Simulation summary

crystal  space group  system  theory  remark  result  measured
ordered GaTe0.6S0.4  I4/mmm  -  PET-OMAD-S (machine-learned potential)  -  formation enthalpy -0.3 eV per atom  -
HgSiN2  P3m1  biaxially strained by -2.4% in the (11-20) plane  PBEsol  -  calculated VBM–CBM gap 0.0 eV  -
CoAgCuAl  I-4m2  -1% biaxial strain in the (001) plane  PBE  -  DOS within ~0.4 eV of EF 0.863 states/eV per atom; largest local magnetic moment (spin contribution) 1.000 μB  -
ReMo3Se8  Pmm2  -  GFN1-xTB (tight binding)  doubtful: it relaxed to a cell whose proportions differ from the given one's by over 8%; without LO-TO splitting  ω_max(Γ) 290 cm-1  -
Zr2N2O  C2/m  -  HSE06+D3(BJ)-ATM  -  calculated minimum direct energy gap 3.152 eV  -
CsCl-type FeCo  -  -  r2SCAN+rVV10  -  DOS within ~0.2 eV of EF 0.348 states/eV per atom; average vF 6.588 10⁵ m/s; spin polarization near EF -25.36 %; largest local magnetic moment (spin contribution) 3.018 μB  ordered moment 2.9 μB (for Fe)
HfMg2SiO6  R3  -1.2% uniaxial deformation along [0001]  PBE  -  mean transverse normal strain 0.176 %  -
ordered HgTe0.5S0.5  P4/mmm  P = 1 GPa  WC  -  calculated VBM–CBM gap 0.0 eV  -